Calculated properties

Li2Sc2IrPdSn2 [P-4m2]
functional: DFT-r2SCAN
N(E_F) including spin-orbit coupling: 0.41 per eV per atom

U3VSb5 [P63/mcm]
functional: DFT-r2SCAN
N(E_F) including spin-orbit coupling: 0.62 per eV per atom

Ba3GaI2 [C2/m]
functional: r²SCAN+rVV10
N(E_F) including spin-orbit coupling: 0.36 per eV per atom

Ag2TeO4 [C2/m]
functional: DFT-r2SCAN
N(E_F) including spin-orbit coupling: 0.06 per eV per atom